DFT results

When a surface Hf atom (bonded to 5 O, and to O of the adsorbate; 1.0 Å below the adsorbate-free surface's top heavy atom) beside intact adsorbed acetone on bare (-111) surface of monoclinic HfO2 (surface concentration Γ = 0.76 nm⁻²) is calculated with HSE06 ΔSCF on r2SCAN+rVV10 geometries (remark: its lab check passed, but had no case like this; a bond of the surface opens; less sure for a transition metal in a compound), the core-level Hf 4f7/2 binding-energy shift (relative to the substrate's own line) is -0.27 eV.